crystal & symmetry & theory & result \\
\hline
Ru₂TiCrSrBa₂KO₁₂ & Cmme & r2SCAN+U & energy gain of noncollinear order over the lowest collinear state 5.0 meV per magnetic atom; energy gain of noncollinear order at fixed geometry 4.8 meV per magnetic atom; E(lowest coplanar or collinear) − E(noncoplanar) 0.0 meV per magnetic atom; stabilization energy of the most stable spin configuration found, collinear or not, relative to the trial's own configuration 5.0 meV per magnetic atom; spin-spin angle θij of the nearest noncollinear pair 161 degrees; m_net per magnetic atom (spins free to rotate) 0.63 Bohr magnetons \\
GaIr₄Mn & P-6m2 & r²SCAN & energy gain of noncollinear order over the lowest collinear state 7.4 meV per magnetic atom; energy gain of noncollinear order at fixed geometry 7.5 meV per magnetic atom; E(lowest coplanar or collinear) − E(noncoplanar) 0.0 meV per magnetic atom; stabilization energy of the most stable spin configuration found, collinear or not, relative to the trial's own configuration 14.7 meV per magnetic atom; spin-spin angle θij of the nearest noncollinear pair 120 degrees; m_net per magnetic atom (spins free to rotate) 0.00 Bohr magnetons \\
AlFe₃Mg₇Ag₇O₃F₂₇ & P3 & r2SCAN+U & energy gain of noncollinear order over the lowest collinear state 18.9 meV per magnetic atom; energy gain of noncollinear order at fixed geometry 21.3 meV per magnetic atom; E(lowest coplanar or collinear) − E(noncoplanar) 0.0 meV per magnetic atom; stabilization energy of the most stable spin configuration found, collinear or not, relative to the trial's own configuration 18.9 meV per magnetic atom; spin-spin angle θij of the nearest noncollinear pair 120 degrees; m_net per magnetic atom (spins free to rotate) 0.00 Bohr magnetons \\
Cr₆SbSe₅ & P-62m & r2SCAN+rVV10 & energy gain of noncollinear order over the lowest collinear state 0.0 meV per magnetic atom; energy gain of noncollinear order at fixed geometry 0.0 meV per magnetic atom; E(lowest coplanar or collinear) − E(noncoplanar) 0.0 meV per magnetic atom; stabilization energy of the most stable spin configuration found, collinear or not, relative to the trial's own configuration 0.0 meV per magnetic atom; m_net per magnetic atom (spins free to rotate) 3.83 Bohr magnetons; magnetization allowing for noncollinear spins 1.15 T \\
CrFeO₃ & R3c & r2SCAN+U & energy gain of noncollinear order over the lowest collinear state 0.0 meV per magnetic atom; energy gain of noncollinear order at fixed geometry 0.0 meV per magnetic atom; E(lowest coplanar or collinear) − E(noncoplanar) 0.0 meV per magnetic atom; stabilization energy of the most stable spin configuration found, collinear or not, relative to the trial's own configuration 0.0 meV per magnetic atom; m_net per magnetic atom (spins free to rotate) 0.00 Bohr magnetons; magnetization allowing for noncollinear spins 0.00 T \\
NbCrS₂ & Pc & r2SCAN+rVV10 & energy gain of noncollinear order over the lowest collinear state 1.7 meV per magnetic atom; energy gain of noncollinear order at fixed geometry 0.0 meV per magnetic atom; E(lowest coplanar or collinear) − E(noncoplanar) 0.0 meV per magnetic atom; stabilization energy of the most stable spin configuration found, collinear or not, relative to the trial's own configuration 8.1 meV per magnetic atom; spin-spin angle θij of the nearest noncollinear pair 120 degrees; m_net per magnetic atom (spins free to rotate) 0.00 Bohr magnetons \\
AlIn₄Fe₆MnO₁₈ & Pnnm & r2SCAN+U+rVV10 & energy gain of noncollinear order over the lowest collinear state 11.8 meV per magnetic atom; energy gain of noncollinear order at fixed geometry 14.0 meV per magnetic atom; E(lowest coplanar or collinear) − E(noncoplanar) 0.0 meV per magnetic atom; stabilization energy of the most stable spin configuration found, collinear or not, relative to the trial's own configuration 11.8 meV per magnetic atom; spin-spin angle θij of the nearest noncollinear pair 127 degrees; m_net per magnetic atom (spins free to rotate) 0.43 Bohr magnetons \\
antiperovskite Mn3CuN & Pm-3m & r²SCAN & energy gain of noncollinear order over the lowest collinear state 44.8 meV per magnetic atom; energy gain of noncollinear order at fixed geometry 43.0 meV per magnetic atom; E(lowest coplanar or collinear) − E(noncoplanar) 13.5 meV per magnetic atom; stabilization energy of the most stable spin configuration found, collinear or not, relative to the trial's own configuration 44.8 meV per magnetic atom; spin-spin angle θij of the nearest noncollinear pair 85 degrees; m_net per magnetic atom (spins free to rotate) 2.10 Bohr magnetons \\
Ni₁₃Mn₃Er₄B₄ & Amm2 & DFT-LDA & energy gain of noncollinear order over the lowest collinear state 18.3 meV per magnetic atom; energy gain of noncollinear order at fixed geometry 17.6 meV per magnetic atom; E(lowest coplanar or collinear) − E(noncoplanar) 0.0 meV per magnetic atom; stabilization energy of the most stable spin configuration found, collinear or not, relative to the trial's own configuration 36.9 meV per magnetic atom; spin-spin angle θij of the nearest noncollinear pair 120 degrees; stabilisation of the most favourable collinear or non-collinear magnetic structure with respect to FM 160 meV per magnetic atom \\
GaMn₃ & Pm-3m & DFT-LDA & energy gain of noncollinear order over the lowest collinear state 21.9 meV per magnetic atom; energy gain of noncollinear order at fixed geometry 21.9 meV per magnetic atom; E(lowest coplanar or collinear) − E(noncoplanar) 0.0 meV per magnetic atom; stabilization energy of the most stable spin configuration found, collinear or not, relative to the trial's own configuration 46.4 meV per magnetic atom; spin-spin angle θij of the nearest noncollinear pair 120 degrees; m_net per magnetic atom (spins free to rotate) 0.00 Bohr magnetons \\